Simulation summary

Q: What does DFT-PBEsol give for NiAu2 (C2/m) (at 4 GPa)?
A: The maximum first-shell Ni–neighbour separation r_max is 2.812 angstrom and the ΔV/V is -2.031 %.

Q: What does DFT-HSE06 give for InAl2As3 (Cm) (Cm order)?
A: The strong-absorption onset (α = 10 μm⁻¹) is 3.059 eV, the optical reflectance for 589 nm light is 28.54 %, the index of refraction n for 589 nm light is 3.293, the k (589 nm) is 0.049, the index of refraction n for 193 nm light is 1.891 and the k (193 nm) is 2.790.